Rh4Zn3Ge (No. 229) / DFT-r2SCAN / first-step mass loss due to Zn release 28.8 %